tetragonal Ba2 Co1 O6 Ta1 (P4/mmm), external pressure of 12 GPa by PBEsol -> a-axis length 3.933 Å, c 7.703 Å, ρ_calc 8.506 g/cc, avg. NN distance r_NN 2.078 Å, mean distance d_avg of the 6 nearest atoms from the Co site 1.948 Å
IrRhCu6 (P-6m2) by LDA -> calculated energy band gap 0.00 eV